## RbAg3S2 in C2/m, No. 12
r2SCAN meta-GGA results
Rb RMS displacement per axis at 0 K: 0.056 angstrom
Ag RMS displacement per axis at 0 K: 0.053 angstrom
S RMS displacement per axis at 0 K: 0.059 angstrom

## Sr2NCl (strontium nitride chloride) in R-3m, No. 166
r2SCAN meta-GGA results
Sr RMS displacement per axis at 0 K: 0.041 angstrom
N RMS displacement per axis at 0 K: 0.064 angstrom
Cl RMS displacement per axis at 0 K: 0.060 angstrom

## MnVO(PO4) in P-1
r²SCAN+U results
Mn RMS displacement per axis at 0 K: 0.044 angstrom
V RMS displacement per axis at 0 K: 0.038 angstrom
P RMS displacement per axis at 0 K: 0.039 angstrom
O RMS displacement per axis at 0 K: 0.055 angstrom

## LiSrBO3 in P21/c, No. 14
r2SCAN meta-GGA results
Li RMS displacement per axis at 0 K: 0.081 angstrom
Sr RMS displacement per axis at 0 K: 0.040 angstrom
B RMS displacement per axis at 0 K: 0.053 angstrom
O RMS displacement per axis at 0 K: 0.060 angstrom